First-principles data

compound & space group & case & theory & remark & electron affinity (EA) [eV] & experiment \\
\hline
wurtzite ZnSe (11-20) surface & P6$_3$mc, hexagonal & d$_{slab}$ = 8.0 Å & HSE06@PBE & - & 3.33 & ZnSe (F-43m): electron affinity 4.09 eV (approximate value) \\
Cd$_3$F$_2$Br$_4$ (100) surface & I4/mmm, tetragonal & d$_{slab}$ = 16.2 Å & DFT-PBE & - & 5.37 & - \\
LiF & Fm-3m & (001) surface, 5.9 Å film & PBE+D3(BJ) & - & 0.65 & LiF (Fm-3m): electron affinity 1 eV (nanostructure, 15 nm nanocrystalline film on Si(001), not epitaxial, (e) \\
wurtzite HgS (11-20) surface & P6$_3$mc, hexagonal & d$_{slab}$ = 10.4 Å & rSCAN & doubtful: the cells may differ in a second way, such as a distortion that only some of them made, so their differences needn't come from the stated change & 4.26 & - \\
SiC & P-6m2, hexagonal & sheet, 3 ML & HSE06@PBE & - & 2.82 & SiC (4H, P63mc): electron affinity 3.2 eV \\
KAgSb$_2$S$_4$ (100) surface & C2, monoclinic & d$_{slab}$ = 13.6 Å & DFT (r2SCAN) & - & 3.27 & - \\
α-PtO$_2$ & P-3m1, trigonal & sheet, 3 ML & DFT (LDA) & - & 5.84 & - \\
antifluorite Li$_2$Te (111) surface & - & d$_{slab}$ = 11.2 Å & SCAN & - & 1.47 & - \\